crystal	case	functional	remark	solute segregation energy from its most stable site in bulk Cu to the most favourable segregation site (negative for exothermic segregation) [eV]
Mg at the Σ7 (321)[-111] symmetric tilt grain boundary in fcc Cu	1.05 solute atoms per nm²	r²SCAN	this method missed its lab check	-0.65